Calculations on HfTiCN (I4̄m2) with MS2 (remark: doubtful: it includes the strain energy of another functional's geometry) yield a formation energy of -1.40 eV per atom. Calculations on thiospinel Ti₂CuS₄ (Fd3̄m) with LDA yield a formation energy of -1.40 eV per atom. With optB86b-vdW, we obtain for manganese arsenide (Mn₂As) (P6̄2m) (remark: doubtful: it includes the strain energy of another functional's geometry) a formation energy of -0.12 eV per atom. With LDA, we obtain for CsGaSeTe (Pmm2) (remark: doubtful: it includes the strain energy of another functional's geometry) a formation energy of -0.58 eV per atom. Calculations on calcite-type FeBO₃ with PBE+U yield a formation energy of -2.28 eV per atom. Calculations on Hg₂SSe (P3m1) with PBEsol (remark: doubtful: it includes the strain energy of another functional's geometry) yield a formation energy of -0.21 eV per atom. With PBE+D3(BJ), we obtain for magnesium zinc oxide (MgZn₂O₃) (P6₃mc) (remark: doubtful: it includes the strain energy of another functional's geometry) a formation energy of -1.88 eV per atom. Calculations on Li3Sb (P4/mmm) with PET-MAD-S 1.6 (machine-learned potential) yield a formation energy of -0.52 eV per atom.